Simulation summary

Formula & Symmetry & Method & Result \\
\hline
CaSb$_{2}$Te$_{4}$ & R$\bar{3}$m & G0W0 from HSE06 with spin-orbit coupling & E$_{inv}$ (G0W0, negative for inverted bands) 0.69 eV; G0W0 class margin 0.69 eV \\
tetragonal LaBiOS$_{2}$ & - & G0W0 from HSE06 with spin-orbit coupling & E$_{inv}$ (G0W0, negative for inverted bands) 4.42 eV; G0W0 class margin 4.42 eV \\
Mg$_{2}$TeS & I$\bar{4}$2d & G0W0 from HSE06 with spin-orbit coupling & E$_{inv}$ (G0W0, negative for inverted bands) 4.26 eV; G0W0 class margin 4.26 eV \\
HfAs$_{2}$ & Pnma & G0W0 from HSE06 with spin-orbit coupling & E$_{inv}$ (G0W0, negative for inverted bands) 0.16 eV; G0W0 class margin 0.16 eV \\
Ba5Bi2O2 & P4/mmm & G0W0 from HSE06 with spin-orbit coupling & E$_{inv}$ (G0W0, negative for inverted bands) 0.65 eV; G0W0 class margin 0.65 eV \\
Rb$_{3}$AuPb$_{4}$ & Pmmn & G0W0 from HSE06 with spin-orbit coupling & E$_{inv}$ (G0W0, negative for inverted bands) 1.03 eV; G0W0 class margin 1.03 eV \\
Bi$_{2}$SeS$_{2}$ & R$\bar{3}$m & G0W0 from HSE06 with spin-orbit coupling & E$_{inv}$ (G0W0, negative for inverted bands) 0.71 eV; G0W0 class margin 0.71 eV \\
ZrAs$_{2}$ & Pnma & G0W0 from HSE06 with spin-orbit coupling & E$_{inv}$ (G0W0, negative for inverted bands) -0.17 eV; G0W0 class margin 0.17 eV \\
anti-Ruddlesden-Popper Ca4Sb2O & I4/mmm & G0W0 from HSE06 with spin-orbit coupling & E$_{inv}$ (G0W0, negative for inverted bands) 2.33 eV; G0W0 class margin 2.33 eV \\
RhSbTe & P213 & G0W0 from HSE06 with spin-orbit coupling & E$_{inv}$ (G0W0, negative for inverted bands) 1.64 eV \\
NaSrAs & P$\bar{6}$2m & G0W0 from HSE06 with spin-orbit coupling & E$_{inv}$ (G0W0, negative for inverted bands) 1.98 eV \\
Cs$_{2}$ZnTe & Fm$\bar{3}$m & G0W0 from HSE06 with spin-orbit coupling & E$_{inv}$ (G0W0, negative for inverted bands) 3.37 eV; G0W0 class margin 3.37 eV \\